DFT results

r²SCAN+rVV10 run on Ba2Sr2Bi2O (space group I4/mmm) finished: electron effective mass = 0.21 m_e
r2SCAN run on FrRh(SO₄)₂ (space group P1̄) finished: electron effective mass = 5.10 m_e